Computed values

Formula & Case & Functional & Result \\
\hline
gaseous InMe2(CH2tBu) & name: dimethyl(neopentyl)indium & ωB97M-V//ωB97X-D3(BJ) & C 2p character of the orbital vacated on vertical ionization 75 %; In 5p character of the orbital vacated on vertical ionization 11 %; H 1s character of the orbital vacated on vertical ionization 6 %; C 2s character of the orbital vacated on vertical ionization 4 %; root-mean-square (RMS) radius of the orbital from which the electron is removed in vertical ionization 2.2 Å \\
gaseous GeMe3(acac) & name: (acetylacetonato)trimethylgermane & ωB97M-V//ωB97X-D3(BJ) & C 2p character of the orbital vacated on vertical ionization 63 %; O 2p character of the orbital vacated on vertical ionization 32 %; root-mean-square (RMS) radius of the orbital from which the electron is removed in vertical ionization 1.8 Å \\
gaseous CH2Cl & name: chloromethyl radical & ωB97M-V//ωB97X-D3(BJ) & C 2p character of the orbital vacated on vertical ionization 73 %; Cl 3p character of the orbital vacated on vertical ionization 24 %; root-mean-square (RMS) radius of the orbital from which the electron is removed in vertical ionization 1.4 Å \\
gaseous IrCp(CO)(PF3) & name: carbonyl(cyclopentadienyl)(trifluorophosphine)iridium & ωB97M-V//ωB97X-D3(BJ) & C 2p character of the orbital vacated on vertical ionization 50 %; Ir 5d character of the orbital vacated on vertical ionization 28 %; O 2p character of the orbital vacated on vertical ionization 7 %; P 3p character of the orbital vacated on vertical ionization 7 %; residual weight of the vertically ionized orbital after projecting out the occupied free-atom shells 5 %; root-mean-square (RMS) radius of the orbital from which the electron is removed in vertical ionization 2.1 Å \\
gaseous InMeF(dmp) & name: (3-dimethylaminopropyl)fluoro(methyl)indium & ωB97M-V//ωB97X-D3(BJ) & C 2p character of the orbital vacated on vertical ionization 68 %; H 1s character of the orbital vacated on vertical ionization 8 %; In 5p character of the orbital vacated on vertical ionization 8 %; F 2p character of the orbital vacated on vertical ionization 4 %; root-mean-square (RMS) radius of the orbital from which the electron is removed in vertical ionization 2.1 Å \\
gaseous CH3CF2 & name: 1,1-difluoroethyl radical & ωB97M-V//ωB97X-D3(BJ) & C 2p character of the orbital vacated on vertical ionization 56 %; F 2p character of the orbital vacated on vertical ionization 22 %; C 2s character of the orbital vacated on vertical ionization 9 %; H 1s character of the orbital vacated on vertical ionization 7 %; residual weight of the vertically ionized orbital after projecting out the occupied free-atom shells 5 %; root-mean-square (RMS) radius of the orbital from which the electron is removed in vertical ionization 1.3 Å \\
gaseous InMe(NH3) & name: ammine(methyl)indium & ωB97M-V//ωB97X-D3(BJ) & C 2p character of the orbital vacated on vertical ionization 32 %; In 5s character of the orbital vacated on vertical ionization 32 %; In 5p character of the orbital vacated on vertical ionization 25 %; residual weight of the vertically ionized orbital after projecting out the occupied free-atom shells 5 %; root-mean-square (RMS) radius of the orbital from which the electron is removed in vertical ionization 2.0 Å \\
gaseous SiF3(OSiMe3) & name: trifluoro(trimethylsiloxy)silane & ωB97M-V//ωB97X-D3(BJ) & C 2p character of the orbital vacated on vertical ionization 60 %; O 2p character of the orbital vacated on vertical ionization 14 %; Si 3p character of the orbital vacated on vertical ionization 12 %; H 1s character of the orbital vacated on vertical ionization 7 %; root-mean-square (RMS) radius of the orbital from which the electron is removed in vertical ionization 1.9 Å \\